DFT results

r2SCAN meta-GGA run on GaAs (space group #216), copper on the gallium sublattice at the Ga-core Lomer dislocation, Burgers vector 1/2⟨110⟩, line along ⟨110⟩, glide plane (001), core structure: 5/7 ring, one defect per 16.0 Å of line (remark: not checked against measurements; the crystal between the cell's cores is strongly sheared) finished: transition level above the bulk valence band (+1/0, in the bulk) = 0.01 eV, transition level above the bulk valence band (0/-1, in the bulk) = 0.12 eV, transition level above the bulk valence band (-1/-2, in the bulk) = 0.40 eV